## Mo4BSi in P4/mcc, (110) surface, 8.1 Å film
DFT-PBEsol results
γ_surf: 3.03 J/m²

## magnesium cadmium mercury sulfide (Mg2Cd3HgS6) in Cm, monoclinic, neutral Hg-on-Mg antisite (site 2 of 2), 36 atoms per supercell, pure elements as reference
N12 results
remark: doubtful: it includes the strain energy of another functional's geometry
E_f: 2.25 eV